r2SCAN+D4 run on Cu₂Te₂O₅Cl₂ (P4̄, #81), sulfur at the chlorine position, 1/8 substitution (remark: not the ground state; doubtful: it includes the strain energy of another functional's geometry) finished: substitution energy = 2.43 eV
DFT (PBEsol) run on TiS₂ (I4₁/amd, #141), antimony at the titanium position, 1/8 substitution finished: substitution energy = 3.67 eV
OFR2 run on Mo₃WTaN₅ (P3m1, #156), hafnium at the tungsten position, 1/4 substitution (remark: doubtful: it includes the strain energy of another functional's geometry) finished: substitution energy = -3.60 eV
DFT (PBEsol) run on Sn₆AuPd₈ (R3̄, #148), platinum at the palladium position (12-fold site), 1/16 substitution finished: substitution energy = 0.25 eV
MACE-MPA-0+D3(BJ) (machine-learned potential) run on Ga₂Se₃ (I4₁md, #109), chlorine at the selenium position (3-fold site), 1/24 substitution finished: substitution energy = -0.60 eV
DFT (r2SCAN) run on Mg2Rh3In (P4/mmm), Al substituting for In, 1 in 4 finished: substitution energy = -1.08 eV
rev-vdW-DF2 run on NiCaAsN (P4/nmm, #129), titanium at the calcium position, 1/8 substitution (remark: doubtful: it includes the strain energy of another functional's geometry) finished: substitution energy = 0.65 eV
rev-vdW-DF2 run on L12 Ni₃Ge, rhenium at the nickel position, 1/24 substitution (remark: doubtful: it includes the strain energy of another functional's geometry) finished: substitution energy = 1.74 eV
hybrid DFT (HSE06) run on Tl6SI4 (P4/mnc), In substituting for Tl (site 1 of 2), 1 in 24 finished: substitution energy = 0.32 eV
hybrid DFT (HSE06) run on Ge5Te6 (C2/m), In substituting for Ge (site 2 of 3), 1 in 15 (remark: doubtful: it includes the strain energy of another functional's geometry) finished: substitution energy = -0.83 eV
PET-MAD-S 1.6 (machine-learned potential) run on D022 Al₃V, iridium at the vanadium position, 1/9 substitution finished: substitution energy = -0.13 eV
PET-OMat-S (machine-learned potential) run on CoB (I41/amd), Ni substituting for Co, 1 in 16 finished: substitution energy = 0.18 eV